Simulation summary

Calculations on CaHfO3 perovskite (P21/m film in (001) orientation, strained +1% along both in-plane directions) with r²SCAN+rVV10 (remark: not checked against measurements) yield an average bond length at the Ca sites of 2.458 angstrom, a shortest nearest-neighbour bond length at Ca sites of 2.332 angstrom, an effective coordination number of Ca of 6.4, a largest deviation of Ca from its ideal lattice site of 0.30 angstrom, an average bond length at the Hf sites of 2.086 angstrom and a shortest nearest-neighbour bond length at Hf sites of 2.068 angstrom.
With r²SCAN+rVV10, we obtain for wurtzite CaO (P63/mmc, stress-free) (remark: not checked against measurements; the wurtzite cell's phonons weren't tested) an average bond length at the Ca sites of 2.320 angstrom and an effective coordination number of Ca of 4.9.
Calculations on perovskite CaTiO3:Zr (5 Zr_Ti per 8 f.u.) (one SQS realization, zero-stress geometry, s.g. P1) with r²SCAN+rVV10 (remark: not checked against measurements) yield an average bond length at the Ca sites of 2.445 angstrom, a shortest nearest-neighbour bond length at Ca sites of 2.296 angstrom, an effective coordination number of Ca of 6.7, a largest deviation of Ca from its ideal lattice site of 0.37 angstrom, an average bond length at the Ti sites of 1.953 angstrom and a shortest nearest-neighbour bond length at Ti sites of 1.858 angstrom.
With r²SCAN+rVV10, we obtain for the Ruddlesden–Popper (RP) compound Ca3Ti2O7 ((001) film at -2% biaxial strain, space group Cmc21) (remark: not checked against measurements) an average bond length at the Ca sites of 2.424 angstrom, a shortest nearest-neighbour bond length at Ca sites of 2.284 angstrom, an effective coordination number of Ca of 6.7, a largest deviation of Ca from its ideal lattice site of 0.20 angstrom, an average bond length at the Ti sites of 1.937 angstrom and a shortest nearest-neighbour bond length at Ti sites of 1.910 angstrom.
With r²SCAN+rVV10, we obtain for the Ruddlesden–Popper (RP) compound Ca3Hf2O7 ((001) film at +2% biaxial strain, space group Cmc21) (remark: not checked against measurements) an average bond length at the Ca sites of 2.414 angstrom, a shortest nearest-neighbour bond length at Ca sites of 2.240 angstrom, an effective coordination number of Ca of 5.8, a largest deviation of Ca from its ideal lattice site of 0.39 angstrom, an average bond length at the Hf sites of 2.095 angstrom and a shortest nearest-neighbour bond length at Hf sites of 2.046 angstrom.
Calculations on perovskite CaTiO3:Sn (3 Sn_Ti per 8 f.u.) (one SQS realization, zero-stress geometry, s.g. P1) with r²SCAN+rVV10 (remark: not checked against measurements) yield an average bond length at the Ca sites of 2.449 angstrom, a shortest nearest-neighbour bond length at Ca sites of 2.300 angstrom, an effective coordination number of Ca of 7.2, a largest deviation of Ca from its ideal lattice site of 0.34 angstrom, an average bond length at the Sn sites of 2.044 angstrom and a shortest nearest-neighbour bond length at Sn sites of 2.028 angstrom.